{"formula": "MgPdCu2", "sg": "P4/mmm", "xc": "DFT-r2SCAN", "product of resistivity and electron mean free path along the least favourable axis [×10⁻¹⁶ Ω m²]": 19.5}
{"formula": "CaZrNbIr2", "sg": "I-4m2", "xc": "DFT-r2SCAN", "product of resistivity and electron mean free path along the least favourable axis [×10⁻¹⁶ Ω m²]": 20.9}